Simulation summary

Compound & Symmetry & Functional & Nearest neighbours (Al–Al) [Å] & Nearest neighbours (La–Al) [Å] \\
\hline
La$_3$Al$_4$ & Immm, orthorhombic & r²SCAN & 2.57 & 3.28 \\